Compound & Symmetry & System & Method & Remark & Result \\
\hline
BiIn3Te2 & P-3m1, no. 164 & spin-orbit: if heavy & Ziman's formula (on r²SCAN's electron-phonon coupling, with PBEsol's spin-orbit correction) & - & (1/ρ)(dρ/dT) of the phonon-limited resistivity at 300 K in r2SCAN with any SOC correction 0.341 % per K \\
Sc5Zr3N8 & R-3m, no. 166 & - & r²SCAN with the coupling to phonons & - & r2SCAN electronic specific heat coefficient γ, including any spin-orbit correction 10.08 mJ/(mol K²) \\
Li2GeS3 & Cmc21 & - & DFT (r2SCAN) & - & cell volume per atom 20.4 Å3/atom \\
Ni3Rh8(112) surface & C2/m, no. 12 & - & DFT (r2SCAN) & - & surface energy γ 2.28 J/m² \\
NaNbO3 (sodium niobate) & R-3, no. 148 & gap: HSE06, wavelength: 589, thickness: 500 & r²SCAN with independent particles and HSE06's gap, at long wavelengths & - & zero-frequency IPA refractive index n(0) 1.95; long-wavelength birefringence in the independent-particle approximation 0.167 \\
GaTi3N2 & P63/mmc, no. 194 & - & DFT (r2SCAN) & - & bulk modulus B 196 GPa \\
Na4Pd2O(011) surface & Pmma, no. 51 & - & DFT (r2SCAN) & - & workfunction 2.48 eV \\
Be4Zn3B12 & Pm-3n, no. 223 & - & DFT (r2SCAN) & - & bulk modulus B 131 GPa \\
CaTiO2 & P-6m2, no. 187 & - & r²SCAN+U & - & cell volume per atom 11.6 Å3/atom \\
LaMoO3 & Cmcm & - & r²SCAN+DMFT at 600 K with no U on the anions & as a metal, which may be false & DMFT optical spectral weight below 0.5 eV relative to band theory 9 %; visible light transmittance of a 10 nm metal film (DMFT) 79 %; solar absorptivity of the planar metal surface from dynamical mean-field theory 80 %; DMFT absorption coefficient at 633 nm 9.5 per μm; reflectance at a wavelength of 633 nm from dynamical mean-field theory 18 %; paramagnetic band gap in the DMFT optical calculation 0.0 eV \\
BiAs (bismuth arsenide) & Pnma, no. 62 & - & DFT (r2SCAN) & - & theoretical density 7.95 g/cm3; decomposition energy ΔEd (compound minus competing phases) 37 meV/atom; cohesive energy per atom 2.57 eV/atom; DOS at EF 0.01 per eV per atom \\
Nd3ON2 & Immm, no. 71 & - & DFT (r2SCAN) & - & minimum plasma frequency over polarization directions 4.86 eV; second-highest principal plasma energy divided by the highest 0.97; planar-surface αs 45 %; light transmittance τv of a layer of thickness 10 nm under daylight illumination 91 %; plasmonic quality factor −ε1/ε2 at 633 nm 0.00; R(633 nm) 16 % \\
Sr2VMoO6(211) surface & Fm-3m, no. 225 & - & DFT (r2SCAN) & - & surface energy γ 1.43 J/m² \\
K3Y2ScS6 & C2/m & - & DFT (r2SCAN) & - & clamped-ion dielectric permittivity ε(∞) 4.64; frequency of the lowest-lying optic mode at the zone centre 106 1/cm; highest Γ-point phonon frequency including LO–TO splitting 338 1/cm \\
Sc3MgIr4 & Im-3m, no. 229 & - & DFT (r2SCAN) & - & theoretical density 12.02 g/cm3; decomposition energy ΔEd (compound minus competing phases) -4 meV/atom; cohesive energy per atom 6.24 eV/atom; DOS at EF 0.31 per eV per atom \\
TiV5O8 & Cm, no. 8 & - & r²SCAN+U & - & rigidity modulus 61 GPa; modulus of elasticity in tension 165 GPa \\
Ho3Ni2TaO9 & P21/c, no. 14 & - & r²SCAN+U & - & enthalpy of formation -3.13 eV/atom \\
Tl4BaTe7 & P4/mbm & - & r²SCAN+rVV10 & - & cell volume per atom 33.3 Å3/atom \\
YAgCu4O8 & I-4, no. 82 & - & hybrid DFT (HSE06) & - & calculated smallest valence-to-conduction band separation at the same k-point 1.26 eV \\
La2BeO4 & P21/c, no. 14 & - & a learned potential, harmonic, on a structure that the potential relaxed and DFT didn't & - & lowest Γ-point optical phonon frequency from a machine-learned potential (negative if imaginary) 70 1/cm; highest Γ-point phonon frequency without LO-TO splitting (machine-learning potential) 844 1/cm; lowest vibrational wavenumber among modes that double the unit cell (machine-learned force field, negative when imaginary) 34 1/cm; frequency of the most unstable phonon mode with a machine-learned interatomic potential (negative, or 0 if all modes are stable) 0 1/cm; maximum phonon frequency (machine-learning potential) 875 1/cm; MLIP-predicted mean phonon wavenumber 363 1/cm \\
In6Se3S4 & R3, no. 146 & - & DFT (r2SCAN) & - & cell volume per atom 23.8 Å3/atom \\
Tl2SiTe2Se & P21/c & - & r²SCAN+rVV10 & - & rigidity modulus 9 GPa; modulus of elasticity in tension 24 GPa \\
Cs5GeSbAs2 & Pnma, no. 62 & - & hybrid DFT (HSE06) & - & calculated bandgap energy 0.93 eV \\
HfW3O8 & P3m1 & temperature: 300, grain: 50, mass of: Hf, mass: 47.9 & Boltzmann equation in r²SCAN+U, with Hf's mass set to 47.9 & - & average lattice thermal conductivity at 300 K (BTE, r2SCAN+U) with the atomic mass of one element changed 18.38 W m⁻¹ K⁻¹; κL along the highest-κL direction with one element's mass modified (BTE, r²SCAN+U, 300 K) 20.72 W m⁻¹ K⁻¹; lattice thermal conductivity along the least conductive direction at 300 K (BTE, r2SCAN+U, atomic mass of one element modified) 13.71 W m⁻¹ K⁻¹; lattice thermal conductivity anisotropy ratio κ_max/κ_min at 300 K (BTE, r2SCAN+U, one element's mass changed) 1.51; mean lattice thermal conductivity κl at 300 K with all elements monoisotopic and one assigned a different mass (Boltzmann transport, r2SCAN with a Hubbard U) 18.52 W m⁻¹ K⁻¹; average frequency-normalised phonon broadening at 300 K from Boltzmann transport in r2SCAN+U with a modified mass for one element 0.87 % \\